According to r2SCAN+rVV10, Pm-3m ErMg(100) on Fm-3m ZrC(100) has a work of separation W$_{sep}$ of 2.32 J/m², a d$_{min}$ (film–substrate) of 2.39 angstrom and a CPD of -0.85 eV. At the r2SCAN+rVV10 level, Ag(001) on TiN(110) (rock salt structure) shows a work of separation W$_{sep}$ of 1.93 J/m², a work of adhesion (capped at twice the metal surface energy) of 1.93 J/m², a wetting angle of 61 degrees and an interfacial separation of 2.35 angstrom. According to r2SCAN+rVV10, P21/m Bi2In4S9(001) on Fddd Sc2Se3(001) has a work of separation W$_{sep}$ of 0.82 J/m², a d$_{min}$ (film–substrate) of 2.57 angstrom and a dipole-induced potential shift at the interface of 0.21 eV. According to r2SCAN+rVV10, cubic Laves phase YNi$_2$ (100) grown on orthorhombic Nb$_3$B$_4$ (001) has a work of separation W$_{sep}$ of 3.96 J/m², a d$_{min}$ (film–substrate) of 2.10 angstrom and a CPD of -0.62 eV. At the r2SCAN+rVV10 level, cubic ScB$_{12}$ (111) grown on rhombohedral Bi$_2$Se$_3$ (0001) (remark: this method failed a lab check: work of separation) shows a work of separation W$_{sep}$ of 0.94 J/m². According to r2SCAN+rVV10, a film of LaTe (100) on Cu2ZnGeS4 (001) (remark: this method failed a lab check: work of separation) has a work of separation W$_{sep}$ of 1.50 J/m². According to r2SCAN+rVV10, α-Ta (111) grown on Mn5Si3-type Y$_5$Si$_3$ (0001) has a work of separation W$_{sep}$ of 3.53 J/m², a d$_{min}$ (film–substrate) of 2.60 angstrom and a CPD of 0.25 eV. At the r2SCAN+rVV10 level, Pm-3m NdHg(100) on I4/mmm Ba2ZnN2(001) (remark: this method failed a lab check: work of separation) shows a work of separation W$_{sep}$ of 1.56 J/m². At the r2SCAN+rVV10 level, the NiGe (210)/V (110) interface (remark: this method failed its lab check) shows a work of separation W$_{sep}$ of 4.04 J/m², a work of adhesion (capped at twice the metal surface energy) of 4.04 J/m² and a wetting angle of 68 degrees. At the r2SCAN+rVV10 level, tetragonal Ca$_2$ZnN$_2$ (001) grown on cubic ZnS (100) shows a work of separation W$_{sep}$ of 1.23 J/m², a d$_{min}$ (film–substrate) of 1.93 angstrom and a dipole-induced potential shift at the interface of -2.71 eV. At the r2SCAN+rVV10 level, P213 PtAl(111) on P-3m1 SrMg2Sb2(0001) (remark: this method failed a lab check: work of separation) shows a work of separation W$_{sep}$ of 1.88 J/m². According to r2SCAN+rVV10, P63mc ZnO(11-20) on Fd-3m Si(100) has a work of separation W$_{sep}$ of 1.87 J/m², a d$_{min}$ (film–substrate) of 1.71 angstrom and a dipole-induced potential shift at the interface of -0.20 eV.